Simulation summary

amorphous phase of Ta₃N₅, reaction Ta-N + H2 → Ta-H + H-N of one molecule with one Ta-N bond, with the unreacted molecule adjacent to a single typical 2.18 Å bond, target Ta 6-fold coordinated by N, leaving N 3-fold by Ta at 92° and 95° to the bond / r²SCAN+rVV10 (remark: a learned potential made the glass) / Bader effective charge of the Ta being attacked: 2.53 e / Bader charge on the leaving N atom: -1.45 e / q_Bader(attacking H of the molecule): -0.12 e / Bader charge on the transferred H atom: 0.05 e